DFT (r2SCAN) run on Mg2GeSiO6 [R3, #146], (0001) in-plane biaxial strain of +1% finished: effective mass of electrons = 0.41 m0
DFT-PBEsol run on Al8NAs4Sb3 [P3m1, #156] finished: near-Fermi-level density of states (DOS, window half-width ≈ 0.4 eV) = 0.086 states/eV per atom
PET-MAD-S 1.6 (machine-learned potential) run on silver diphosphide [P21/c, #14], (001) in-plane biaxial strain of -1% finished: E_strain = 1.144 meV/atom, ⟨σ_∥⟩ (tension positive) = -0.979 GPa
DFT-PBEsol run on Al3As2Sb [Imm2, #44], +1% axial strain in the [010] direction finished: E_strain = 0.699 meV/atom, uniaxial stress (tension positive) = 0.920 GPa
HSE06@PBE run on ZrSe2, sheet, +3% uniaxial strain in its plane, at right angles to a shortest lattice vector finished: electron affinity χ = 4.69 eV
rSCAN run on LaB6 [Pm-3m], at 2 GPa finished: near-Fermi-level density of states (DOS, window half-width ≈ 0.2 eV) = 0.123 states/eV per atom
TPSS run on MnS2 [Fd-3m] finished: magnetization M = 0.97 μB/atom
DFT-PBEsol run on PdPtSbAs [P3m1] finished: cell volume per atom = 18.9 Å^3/atom